DFT results

| Compound | System | Method | Remark | Fermi level above the 4H-SiC VBM at which charge states +1 and 0 have equal formation energy [eV] | Fermi level above the 4H-SiC VBM at which charge states 0 and -1 have equal formation energy [eV] |
|---|---|---|---|---|---|
| interstitial hydrogen near the interfaces of SiO2 with the two polar faces of 4H-SiC (model 3) | interface 1, SiO2 against the Si face ((0001)) of 4H-SiC, 4.9 Å into the 4H-SiC, bonded to 1 C and 1 Si when charged +1, to 3 Si when charged -1 | TASK | one site in one model; a metastable level in HSE06; the same calculation in HSE06 missed its lab check | 2.30 | 0.76 |